Simulation summary

Task: estimate the HSE12 result for orthorhombic Co<sub>4</sub>PtNi [Pmm2, No. 25] (remark: doubtful: the cell isn't fully relaxed).
Answer: average DOS within approximately ±0.2 eV of the Fermi level 0.255 states/eV per atom, spin polarization P close to the Fermi level -16.95 % and maximum atom-resolved spin moment 2.424 Bohr magnetons

Q: What does PBEsol give for orthorhombic Cu<sub>2</sub>NiSn<sub>3</sub> [Cmmm, No. 65]?
A: The computed band gap E<sub>g</sub> is 0.00 eV.